Calculated properties

With Stillinger-Weber (force field), we obtain for Zn3CdHg2S6 (P1) a polycrystalline transverse sound velocity of 2.118 km/s and a θ_D from elastic constants of 251.6 K.

With GW (G0W0 from r2SCAN), we obtain for the neutral O vacancy (VO) (site 1 of 2) in MgIn2GeO6 (R3) (40 atoms per supercell) a theoretical largest gap near E_F of 3.072 eV and a theoretical HOMO-LUMO gap of 3.072 eV.

With optPBE-vdW, we obtain for the (0 1 0) surface of ZrCoGe (Pnma) (5.8 Å thin film) a mean density of states in a window of roughly ±0.2 eV centred on E_F of 0.783 states/eV per atom.

Calculations on a Pt-for-Li substitution (PtLi) in RbLiCrO4 (P63) (substitution level 1/6) with HSE (remark: doubtful: it includes the strain energy of another functional's geometry) yield a ΔE_sub of 4.4 eV.

With HSE, we obtain for La4H11F (Cm) a ΔE_f of -1.0 eV per atom.

Calculations on Pb3Sn3S4TeSe (Cm) with GGA-PBEsol yield a Pb3Sn3S4Se2–Pb3Sn3S4Te2 mixing energy (P3m1 endmembers as reference) of 4.293 meV atom⁻¹.

Calculations on the (100) surface of SrLaSi4 (I-4m2) (8.7 Å film) with DFT-LDA (remark: doubtful: it includes the strain energy of another functional's geometry) yield a γ_surf of 1.1 J m-2.

With PET-MAD-S 1.6 (machine-learned potential), we obtain for Cd4HgSeTe4 (P1) a ΔE_f of -0.5 eV per atom.

With r²SCAN, we obtain for the (11-20) surface of KRhSe2 (R3m) (5.7 Å thin film) a γ_surf of 0.7 J m-2.

With rSCAN, we obtain for the neutral O vacancy (VO) (site 2 of 4) in AsNbO4 (Pc) (24 atoms per supercell, pure elements as reference) (remark: doubtful: it includes the strain energy of another functional's geometry) an E_f of 4.6 eV.

Calculations on a neutral S vacancy (site 1 of 3) in Ba2VS4 (P21/m) (28-atom cell) with HSE03 yield a total spin moment m_s of the cell of 6 Bohr magnetons and a largest local spin magnetic moment μ_spin of 1.694 Bohr magnetons.

Calculations on neutral antisite As on the Nb sublattice (AsNb) (site 2 of 2) in Nb4AlC2As (P-6m2) (32 atoms per supercell) with GGA-PBEsol yield a mean density of states in a window of roughly ±0.4 eV centred on E_F of 0.399 states/eV per atom.